Calculated properties

amorphous In-Ga-Zn-O (In:Ga:Zn = 2:1:1), In atom (with a share of the trapped electrons; neighbours O at 2.09, 2.10, 2.21, 2.32 and 2.49 Å; nearest metal In at 2.89 Å; 4.07 Å from the defect) at interstitial H (charge -1; as a hydroxyl; nearest metals Zn at 2.6 Å, In at 2.7 Å, In at 3.0 Å, In at 3.1 Å and In at 3.1 Å) by r²SCAN (remark: a learned potential made the glass; metals trap two of the electrons, and in HSE06 such forms are almost never as stable as charge +1; includes a lasting rearrangement of the glass) -> n_s(defect) − n_s(no defect) within the same atom's sphere 0.08
amorphous In-Ga-Zn-O (In:Ga:Zn = 3:2:1), Ga atom (bonded to 4 O at 1.82 to 1.88 Å), defect-free, quenched sample 6 by LAK on r²SCAN geometries (remark: such values missed their lab check; a learned potential made the glass; the sign means little, as η is near 1) -> ⁷¹Ga quadrupole coupling constant (C_Q) 15.0 MHz
amorphous In-Ga-Zn-O (In:Ga:Zn = 1:4:1), O atom (bonded to 2 In and 2 Ga; 2.70 Å from the defect) at an O vacancy holding one H (charge -1; as H on metal; the missing O was bonded to 1 In and 3 Ga; nearest metals Ga at 1.8 Å, Ga at 2.0 Å, In at 2.5 Å, Ga at 2.5 Å and Ga at 3.1 Å) by r²SCAN (remark: not checked against measurements; a learned potential made the glass; metals trap two of the electrons, and in HSE06 such forms are almost never as stable as charge +1; without the cell's charged background, about 0.2 eV higher per unit of positive charge; with the core hole its sign may differ) -> initial-state oxygen 1s core-electron binding energy minus its mean value in the film without defects -0.21 eV, initial-state contribution to the O 1s binding energy shift, referenced to the same atom with no defect present 0.16 eV
hydroxylated α-Al2O3(0001), with 15.3 bridging OH per nm², O atom (in a molecule with no bond to the surface; bonded to C; accepting 2 H bonds from O) of intact adsorbed benzaldehyde, coverage 0.73 per nm² by PBEsol ΔSCF on r²SCAN+rVV10 geometries (remark: not checked against measurements; less sure, as electrons probably drifted into a level that the hole pulls down) -> core-level O 1s binding-energy shift (relative to O bonded to C in gaseous benzaldehyde) -1.17 eV
hexagonal Sc2Al in P63/mmc, randomly distributed Al vacancies, 5.9 per 100 lattice sites, or 18% of the Al sites, atoms at rest, averaged over directions by LDA + Kubo-Greenwood on PBEsol geometries (remark: many defects may have changed form on relaxing) -> residual resistivity ρ_0 176 μΩ-cm, ρ_res/c (c = defect concentration) 30 μΩ cm per % of sites
single F-for-Se substitution in a freestanding 2H-WSe2 monolayer strained in plane to ε_xx = ε_yy = +4% by r²SCAN+rVV10 (remark: a lower bound, as the guest's own compounds aren't counted; not checked against measurements) -> neutral defect formation energy (W-rich, F from F2 gas) -1.08 eV, neutral defect formation energy (Se-rich, F from F2 gas) -0.34 eV
cubic GaAs in F-43m, Se_As at the As core of the 30° Shockley partial dislocation, Burgers vector 1/6⟨112⟩, line along ⟨110⟩, glide plane (111), core structure: glide set, with its core atoms paired along the line, one defect per 16.0 Å of line by HSE06 on r²SCAN geometries (remark: not checked against measurements; includes the potential of a charged line, which depends on the cell) -> charge transition level ε(+1/-1) at the dislocation core, relative to the bulk VBM 0.37 eV
bare amorphous InGaZnO4, reaction SiCl4 → SiCl3* + Cl* (dissociative adsorption), 1.16 nm² cell by HSE06-D3(BJ)//r²SCAN+rVV10 (remark: one patch of a glass that a learned potential made) -> calculated E_LUMO − E_HOMO of the thin slab before the step (surface states counted) 2.99 eV, E_HOMO (slab, vs. vacuum, before reaction) -8.03 eV, pre-reaction slab LUMO (vs. vacuum) -5.04 eV, calculated band gap E_g of the thin slab with its surface states in the product-adsorbed configuration 2.82 eV
layer of atomic N on the Si-terminated MnP-type RhSi(011) surface, axes b < a < c, 10.1 N atoms/nm² by RPBE on rescaled rev-vdW-DF2 geometries (remark: the same calculation in rev-vdW-DF2 missed its lab check on pure metals; metastable, as a structure with a displaced host atom lies over 1 eV lower) -> E_ads per N atom vs. gas-phase NH3 − (3/2) H2, negative when exothermic 1.73 eV
diamond-cubic Ge, complex of substitutional silicon and an interstitial lithium atom, at the measured lattice, charge +1, C2v symmetry, atom: the defect's Li, with 9 Ge and 1 Si as neighbours by r²SCAN -> Einstein wavenumber ν̃_E in the stiffest direction with the remaining atoms held fixed 358 cm-1, Einstein-oscillator wavenumber ν̃_E for one atom vibrating along its second-stiffest axis in an otherwise rigid lattice 350 cm-1, Einstein wavenumber along the softest principal axis (all other atoms fixed) 349 cm-1
amorphous In-Ga-Zn-O (In:Ga:Zn = 5:1:6), In atom (bonded to 6 O; 3.31 Å from the defect) at an O vacancy (charge +2; the missing O was bonded to 3 In; nearest metals In at 2.1 Å, In at 2.3 Å, In at 2.4 Å, In at 3.0 Å and In at 3.2 Å) by r²SCAN (remark: not checked against measurements; a learned potential made the glass; without the cell's charged background, about 0.2 eV higher per unit of positive charge; with the core hole its sign may differ) -> initial-state indium 1s core-electron binding energy minus its mean value in the film without defects 0.04 eV, initial-state contribution to the In 1s binding energy shift, referenced to the same atom with no defect present 0.02 eV
Cl-covered monoclinic HfO2(-111), 9.2 Cl atoms/nm², ligand transfer Cl* + Hacac → acac* + HCl, which hands acac to a top Hf atom (originally bonded to 4 O and 3 Cl), 1.31 nm² cell by rev-vdW-DF2//r²SCAN+rVV10 (remark: not checked against measurements; a far lower form of the product probably exists; includes the strain of a crowded layer) -> E_rxn, isolated reactants to isolated products 0.32 eV, energy of reaction from the isolated reactants to the adsorbed products, without desorption -0.03 eV, desorption energy (E_des) of the gas-phase product 0.35 eV
AlN:Ca,Si (16.7 and 16.7 cat%, respectively), layered hexagonal structure with the layers fixed flat, clamped to the wurtzite phase's (0001) plane at +2% biaxial strain, one quasi-random Al32Ca8Si8N48 cell by DFT-LDA (remark: not checked against measurements) -> film energy relative to the wurtzite-type film 319.8 meV per formula unit
amorphous GaZnO_x (Ga/Zn = 5/1), Ga atom (neighbours O at 1.86, 1.89 and 1.95 Å; nearest metal Ga at 3.07 Å; 1.87 Å from the defect) with the most spin in its sphere at an O vacancy (charge +1; the missing O was bonded to 3 Ga; nearest metals Ga at 1.9 Å, Ga at 2.1 Å, Ga at 2.9 Å, Ga at 3.0 Å and Zn at 3.5 Å) by r²SCAN (remark: a learned potential made the glass; this form is never the stable one in HSE06) -> integrated s spin density within the atom's PAW sphere 0.135 electrons, p-orbital spin population in the atom's PAW sphere 0.111 electrons, local d spin magnetization in the PAW sphere 0.004 electrons
Si3H8* dissociation into SiH3SiHSiH3* and H* on Si-terminated Mo3Si(110) with 5.9 preadsorbed I atoms per nm², 1.35 nm² cell by harmonic transition-state theory on rev-vdW-DF2 (remark: this method missed its lab check on clean surfaces' barriers; an adsorbate has partly split; the layer rearranges into a higher form than its reference, and a lower one may exist) -> log10 of the backward rate constant in site⁻¹ s⁻¹ at 300 °C and unit coverages 10.1
hydroxylated α-cristobalite SiO2(101) (single silanols, 4.9 OH/nm²), band of the rock of CH2 bonded to C and N (mixed with the rock of CH3 bonded to C; the 2nd highest in wavenumber of 3 such; one mode per cell) at the reacting site after the step O-H* + Hf(NEt2)4 → O-Hf(NEt2)3* + HNEt2, 1.6 nm² cell by GGA-PBEsol (remark: not checked against measurements; the product may have lower forms) -> per-cell infrared absorption intensity for light polarized normal to the surface 0.2 km/mol
bare (110) surface of RuAl, ordered monolayer of the sulfonic acid C10H5F17O3S (R-SO3H → RSO3* + ½ H2, R = 1H,1H,2H,2H-perfluorodecyl), 2.28 molecules per nm², 2 per cell by optB88-vdW on rev-vdW-DF2 geometries (remark: this kind of calculation missed its lab check; r2SCAN+rVV10's magnetism here may be an artefact; such changes were mostly too negative; noisy by about 0.05 eV) -> Φ_coated − Φ_uncoated -0.27 eV
gaseous CCl3I, name: trichloroiodomethane by G0W0@ωB97X-D3(BJ)//ωB97X-D3(BJ) -> ionization energy of occupied level 7, counted from the highest, degenerate levels grouped 19.8 eV
silicon vacancy close to the Si(001)/Si2N2O interface, 3.5 Å into the Si from interface 1, at a site bonded to 4 Si by HSE (remark: one site in one model; this method missed its lab check) -> a_iso (29Si, atom with the most spin, q = -3) -492.5 MHz
WF6* dissociation to WF5* + F* over Si-precovered, Si-terminated tetragonal WSi2(112) (14.5 adatoms/nm²), 1.24 nm² cell by harmonic transition-state theory on optB88-vdW//rev-vdW-DF2 (remark: the same calculation in rev-vdW-DF2 missed its lab check on clean surfaces' barriers; the search may have missed a lower arrangement of the layer; the saddle is mainly another motion than the bond's breaking; may be too fast, as any rise to the separated fragments isn't counted) -> log10 of the reaction probability per incident gas molecule at 300 °C -0.1
wurtzite AlN, complex of a gallium atom occupying an aluminum lattice site and a lithium atom occupying an aluminum lattice site, charge +1, spin 3/2, about Cs symmetry, nucleus: Al with 4 N at 1.87 to 1.89 Å, 1.89 Å from the atom with the most spin, mean of 2 alike by r²SCAN on HSE06 geometries -> ²⁷Al C_Q 3.46 MHz, Voronoi spin population of the atom -0.004 electrons
hexagonal SiC in P63mc, F_i at the C-terminated core of the 90° Shockley partial of a basal-plane dislocation, 4H polytype, Burgers vector 1/3⟨1-100⟩, line along ⟨11-20⟩, glide plane (0001), core structure: glide set, with the double-period reconstruction, one defect per 12.3 Å of line by r²SCAN (remark: this method missed its lab check in Si) -> binding energy to the dislocation (positive = attractive) for a mid-gap Fermi level, charge state 0 at the core and -1 in the bulk 2.00 eV, binding energy to the dislocation in charge state +1 (positive = attractive) 2.91 eV, binding energy to the dislocation in charge state -1 (positive = attractive) 1.74 eV
amorphous SiO2 between W(110) electrodes with 1.8 more O per nm², O atom (bonded to 2 Si at 1.63 Å and 1 La at 2.71 Å; bonded to the added La; 4.5 Å into the amorphous SiO2 from the electrode's outer plane) at La on Si's site (3.0 Å into the amorphous SiO2 from the electrode's outer plane) in a stack by PBEsol ΔSCF on r²SCAN geometries (remark: atoms' shifts narrowly missed their lab check; one small model of the interface; the stack has a lower, rebuilt form; includes a wider rearrangement of the stack; atoms move off their sites) -> O 1s chemical shift relative to the same atom in the absence of the defect 0.73 eV, initial-state part of the defect-induced O 1s BE shift (same atom, with vs. without the defect) 0.92 eV, contribution of final-state screening to the oxygen 1s XPS shift compared with the same atom without the defect -0.19 eV
tetragonal Nb4N3 in I4/mmm, solute Mn atoms, rich limits set by the pure elements or spontaneous vacancies, ignoring other compounds by RPBE on r²SCAN geometries (remark: the same calculation in r2SCAN missed its lab check) -> Q (V_Nb mechanism, equilibrium, Nb-rich, from the most stable site) 4.41 eV, equilibrium activation energy for diffusion by the Nb vacancy mechanism, relative to its most stable site (N-rich limit) 3.04 eV
rock salt AlN with Li on 8.33% of the cation sites and Hf on 16.7% of the cation sites, stress-free, one quasi-random Al36Hf8Li4N48 cell by HSE06 on r²SCAN+rVV10 geometries (remark: the same calculation in r2SCAN+rVV10 missed its lab check) -> total energy difference with respect to the wurtzite phase 152.5 meV per formula unit
AlCl adlayer on Al-terminated D0₂₃ ZrAl3(110), 1.47 nm² cell by rev-vdW-DF2 -> WF at 5.4 per nm² 5.27 eV, mean net charge per adsorbate from Bader analysis, coverage 5.4 per nm² -0.21 e, WF at 6.8 per nm² 5.42 eV, mean net charge per adsorbate from Bader analysis, coverage 6.8 per nm² -0.19 e, WF at 8.2 per nm² 5.46 eV, WF at 9.5 per nm² 5.23 eV
freestanding (0001)-oriented film of wurtzite ZnO (P63mc, 6 cation layers thick), bare by r²SCAN+rVV10 (remark: not checked against measurements; the relaxation didn't fully converge; it may have no barrier to the lower form; only metastable) -> eff. coordination no., cation layer 1 from the positive-polarization side 3.0, eff. coordination no., cation layer 2 from the positive-polarization side 3.5, eff. coordination no., cation layer 3 from the positive-polarization side 3.6, eff. coordination no., cation layer 4 from the positive-polarization side 3.7, eff. coordination no., cation layer 5 from the positive-polarization side 3.7, eff. coordination no., cation layer 6 from the positive-polarization side 3.5
cubic Y2O3, complex of a germanium atom occupying an yttrium lattice site and an yttrium-site vacancy, charge -1, spin 1/2, on the Y site with 6 O at a mean 2.28 Å and the Y site with 6 O at a mean 2.28 Å, about C1 symmetry, nucleus: Y with 6 O at 2.20 to 2.49 Å, 2.21 Å from the atom with the most spin by HSE (remark: this charge is never the stable one) -> Voronoi spin population of the atom -0.011 electrons, PAW-sphere s spin population of the atom -0.002 electrons, p-orbital spin population in the atom's PAW sphere -0.007 electrons, d-projected spin magnetization within the atom's PAW sphere -0.013 electrons, atomic f spin population ρ_f (PAW sphere) 0.001 electrons
bilayer of GaSe-type Ga2SeTe (Se-Ga-Ga-Te from the bottom) on GaSe-type Ga2SeTe (Te-Ga-Ga-Se from the bottom) midway between AbbA BaaB and AbbA CbbC stacking, sites lettered from the bottom, anions in capitals by r²SCAN+rVV10 (remark: not checked against measurements) -> E_rel vs. AbbA BaaB stacking 15.38 meV per unit cell, interlayer distance between facing atomic planes 3.372 Å
wurtzite GaN, complex of a beryllium atom occupying a gallium lattice site and a silicon atom occupying a gallium lattice site, charge 0, Cs symmetry, local vibrational mode: the 2nd highest of 9, mainly a stretch of N-Si by RPBE at r²SCAN's lattice (remark: may lie within the host's longitudinal optical band) -> harmonic vibrational frequency 766 cm-1
clean Al(111), band of the rock of CH3 bonded to Si (the highest in wavenumber of 3 such; 3 modes per cell) at the reacting site after the step SiMe3(NMe2) → SiMe3* + NMe2*, 1.1 nm² cell by r²SCAN+rVV10 (remark: such values missed their lab check in r2SCAN+rVV10; the product may have lower forms) -> ν̃_harm of the band's lowest-wavenumber component 824 cm-1, highest harmonic frequency in the band 841 cm-1
Co substituting for Si at the (211) twin boundary in C11b MoSi2, one solute atom per 0.85 nm² by r²SCAN (remark: not checked against measurements; the solute relaxes over 1 Å off that site) -> energy of the solute at its most stable segregation site minus that on a substitutional site in bulk MoSi2 -2.00 eV